Computed values

formula; symmetry; case; functional; remark; result
α-germanium; -; oxygen–sulfur complex (Oᵢ–S_Ge), at the measured lattice, charge +1, spin 1/2, about C1 symmetry, nucleus: Ge with 4 Ge at 2.44 to 2.45 Å, 3.92 Å from the atom with the most spin; HSE06; -; "net spin on the atom (in its Voronoi cell) 0.035 electrons; net s spin on the atom (in its PAW sphere) 0.007 electrons; net p spin on the atom (in its PAW sphere) 0.011 electrons; net d spin on the atom (in its PAW sphere) 0.002 electrons"
amorphous InGaO_x (In/Ga = 1/5); -; Ga atom (bonded to 5 O at 1.86 to 2.14 Å), sample 6, generated by quenching, no defect introduced; HSE06 on r2SCAN geometries; "such values missed their lab check; a learned potential made the glass"; quadrupole coupling C_Q of ⁷¹Ga -16.6 MHz
8-cation-layer free-standing (110) slab of α-PbO₂-structured GeO₂ (Pbcn); -; clean slab, indexed to a 4.3 × 5.3 × 4.8 Å bulk cell; r2SCAN+rVV10; "not checked against measurements; the k-mesh can miss a band edge"; "ionisation energy (mean of both faces) 7.96 eV; electron affinity (mean of both faces) 5.54 eV; calculated band gap (counting any surface states) 2.42 eV"
the reaction CH3CH2I* → CH3CHI* + H* on Mo(110) precovered with 10.7 O per nm²; -; 1.12 nm² cell; RPBE//rev-vdW-DF2; "not checked against measurements; the layer rearranges into a higher form than its reference, and a lower one may exist; an adsorbed state may be short-lived; the layer rearranges into a lower form than its reference; the layer has a lower arrangement that the search missed"; reaction energy (each species adsorbed separately) 0.92 eV
monoclinic ZrO2; P21/c; Au on Zr's site, charge -2, spin 1/2, about C1 symmetry, nucleus: Au with 4 O at 2.06 to 2.22 Å, part of the defect and with the most spin; DD-PBE0 on HSE06 geometries; "transition-metal guests' couplings missed their lab check; the orbital term is left out, and may be large"; "isotropic ¹⁹⁷Au hyperfine coupling a -187 MHz; axial ¹⁹⁷Au hyperfine coupling b (A∥ = a + 2b) -25.1 MHz"
Ir(111) (clean surface); -; "surface Ir atom (bonded to 9 Ir, and to N of the adsorbate; 0.2 Å above the adsorbate-free surface's top heavy atom; one of 3 alike) beside intact adsorbed Ta(NtBu)(NEt2)3, adsorbed at a surface density of 0.63 × 10¹⁴ per cm²"; r2SCAN on r2SCAN+rVV10 geometries; -; "Bader charge of Ir (ground state) 0.13 e; Bader charge of Ir (with the core hole, counting its charge) -0.03 e"
ruthenium (Ru); P6₃/mmc; O_i–S_Ru defect pair, 96-site cell, 2.07 Å separation, no common host neighbours, O with 3 Ru neighbours; PBEsol on rescaled r2SCAN geometries; "not checked against measurements; the interaction reaches far, so further shells and periodic images may matter"; binding energy (positive if they attract) 1.344 eV
reactant adduct in the vapor-phase protolysis step RhF₆ + CH₃CH₂OH → Rh(CH₃CH₂O)F₅ + HF; -; multiplicity = 4; ωB97X-D3(BJ); -; "H-F distance (bond that the reaction forms) 1.13 Å; H-F Mayer bond order (bond that the reaction forms) 0.53"
amorphous InGaZnO₄ capped with amorphous SiO₂; -; "O atom (bonded to 1 Si at 1.63 Å and 2 In at 2.19 to 2.44 Å; 3.4 Å from the defect's centre; 1.8 Å into the amorphous InGaZnO4 from the interface) at an O vacancy with added N (charge -1; 1.3 Å into the amorphous InGaZnO4 from the interface) in a stack"; PBEsol ΔSCF on HSE06 geometries; "atoms' shifts narrowly missed their lab check; one small model of the interface"; "core-level O 1s binding-energy shift (relative to the same atom without the defect) -0.52 eV; initial-state part of the O 1s shift (relative to the same atom without the defect) -0.41 eV; final-state (screening) part of the O 1s shift (relative to the same atom without the defect) -0.11 eV"
LiF(100); -; ligand transfer F* + B(NMe2)3 → NMe2* + BF(NMe2)2, which hands NMe2 to a top Li atom (originally bonded to 5 F), 1.18 nm^2 surface supercell; r2SCAN+rVV10; "not checked against measurements; a surface atom is also pulled from its site; the product has a lower form"; "reaction energy (from the separated reactants to the separated products) 3.21 eV; desorption energy of the gaseous product 0.91 eV"
LaF₃(0001); -; ligand transfer F* + AlCl2(CH3) → Cl* + AlFCl(CH3), which hands Cl to a top La atom (originally bonded to 9 F), 1.33 nm^2 surface supercell; HSE06-D3(BJ)//r2SCAN+rVV10; "not checked against measurements; other bonds change too"; "reaction energy (from the separated reactants to the separated products) -0.41 eV; reaction energy (from the separated reactants to the adsorbed products, before desorption) -2.90 eV; desorption energy of the gaseous product 2.49 eV"
clean monoclinic HfO₂(-111) surface; -; "F atom (bonded to C; F-C 1.36 Å; one of 4 alike) of intact adsorbed hexafluorobutadiene, adsorbed at a surface density of 0.76 × 10¹⁴ per cm²"; r2SCAN+rVV10; at best metastable, as a reacted form is lower; height above the adsorbate-free surface's top heavy atom 2.0 Å
clean Si(001)-2x1 with its in-plane lattice constant changed by −3.0%; -; neutral Al atom on Si's site, periodic surface cell, 2.22 nm²; RPBE//r2SCAN+rVV10; "r2SCAN+rVV10 missed its lab check; includes a rearrangement of the surface; may include the trapping of the dopant's carrier"; "segregation energy from the ninth atomic layer to the second atomic layer (negative if favourable) -0.41 eV; segregation energy from the ninth atomic layer to the third atomic layer (under a dimer row) (negative if favourable) -0.52 eV; segregation energy from the ninth atomic layer to the fourth atomic layer (under a dimer row) (negative if favourable) -0.05 eV"
beta-gallium(III) oxide; C2/m; oxygen–tin complex (Oᵢ–Sn_Ga), charge 0, spin 1/2, on the Ga site with 6 O at a mean 2.00 Å, about C1 symmetry, nucleus: Ga with 6 O at 1.93 to 2.10 Å, 2.77 Å from the atom with the most spin; r2SCAN on HSE06 geometries; "this charge is never the stable one; the isotropic part lacks core polarization; in a test radical the isotropic part was over 25% off the all-electron value"; "isotropic ⁶⁹Ga hyperfine coupling a -18.4 MHz; axial ⁶⁹Ga hyperfine coupling b (A∥ = a + 2b) -0.46 MHz"
copper (Cu); Fm-3m; Ir_Cu-H_i pair, supercell size: 108 sites; r²SCAN; -; Ir-H distance (in the most stable configuration found) 1.74 Å
reaction ZrCpCl2* → ZrCl2* + (Cp)* on Al-terminated D023-ZrAl3(110); -; -; rev-vdW-DF2; "this method missed its lab check; only an estimate, as no saddle converged"; activation barrier from the adsorbed reactant 1.65 eV
Ga dangling bond (backed by three N) with added NH2 near the interface of Al2SiO5 on GaN(0001); -; 0.8 Å from the Al₂SiO₅/Ga-face GaN(0001) interface (interface 1), on the GaN side; HSE06; "one site in one model; the passivant also bonds to other atoms"; net spin moment (charge state +2) 0.00 μB
bare r-TiO₂(110) (r = rutile); -; etch step SF6(g) → F (on 1 Ti) + SF5 (on 1 O) (SF6 breaking its S-F bond), 1.15 nm^2 surface supercell; RPBE//r2SCAN+rVV10; "not checked against measurements; sensitive to the slab's thickness"; "adsorption energy before reaction (negative if bound) 0.35 eV; reaction energy (from the separated reactants to the product) -0.44 eV"
wurtzite gallium nitride; -; manganese–lithium complex (Mn_Ga–Li_Ga), charge -2, spin 2, about Cs symmetry, nucleus: Mn with 4 N at 1.85 to 2.04 Å, part of the defect and with the most spin; DD-PBE0 on HSE06 geometries; "transition-metal guests' couplings missed their lab check; the orbital term is left out, and may be large"; "isotropic ⁵⁵Mn hyperfine coupling a -106 MHz; axial ⁵⁵Mn hyperfine coupling b (A∥ = a + 2b) -20.6 MHz"
aqueous etching reaction in which HF acts with H₃PO₄ to split the Si–N bond of Si(NH₂)₃-N(SiH₃)₂ (a model cluster for Si3N4); -; associative reaction path, 1 M etchant as a preformed complex, 3 added explicit waters; r2SCAN-D4/SMD//B3LYP-D4; this method missed its lab check; "Gibbs energy of the third transition state relative to the separated reactants (Si-O forms and H transfer, 25 °C) -62.8 kJ/mol; Gibbs energy of the third intermediate relative to the separated reactants (adduct, 25 °C) -159.8 kJ/mol"
cubic scandia; Ia-3; iron replacing scandium (Fe_Sc), 8a site, CN = 6 (O), d_avg = 2.12 Å; r²SCAN; -; "Bader charge of the Fe atom (defect charge +2) 2.00 e; Bader charge of the Fe atom (defect charge +1) 1.95 e; Bader charge of the Fe atom (defect charge 0) 1.88 e; Bader charge of the Fe atom (defect charge -1) 1.44 e; Bader charge of the Fe atom (defect charge -2) 1.16 e"
wurtzite zinc oxide; -; lead replacing zinc (Pb_Zn), charge +1, spin 1/2, about C3v symmetry, nucleus: Zn with 4 O at 1.94 to 2.00 Å, 3.34 Å from the atom with the most spin, mean of 6 alike; PBEsol on HSE06 geometries; the isotropic part lacks core polarization; "isotropic ⁶⁷Zn hyperfine coupling a -1.60 MHz; axial ⁶⁷Zn hyperfine coupling b (A∥ = a + 2b) 0.30 MHz"
hydroxyl-terminated MgO(111) with 13.1 bridging OH groups per square nanometer; -; "C atom (bonded to 3 H and C; one of 2 alike) of intact adsorbed ZnEt2, adsorbed at a surface density of 1.09 × 10¹⁴ per cm²"; HSE06 ΔSCF on r2SCAN+rVV10 geometries; its lab check passed, but had no case like this; core-level C 1s binding energy (from the vacuum level of the adsorbate-free surface, calibrated to one measured line) 287.90 eV
amorphous indium gallium zinc oxide with an atomic ratio of In:Ga:Zn = 1:1:4; -; nearest metal to an H on metal at interstitial H (charge -1); r2SCAN ΔSCF; "not checked against measurements; a learned potential made the glass; without the cell's charged background, about 0.2 eV higher per unit of positive charge; some sites include a lasting rearrangement of the glass; most sites probably have a lower form"; "core-level Zn 2p binding-energy shift (relative to its element's mean in the defect-free film, mean over 17 sites where that is Zn) 0.13 eV; core-level Zn 2p binding-energy shift (relative to its element's mean in the defect-free film, lowest of 17 sites where that is Zn) -0.24 eV; core-level Zn 2p binding-energy shift (relative to its element's mean in the defect-free film, highest of 17 sites where that is Zn) 0.48 eV"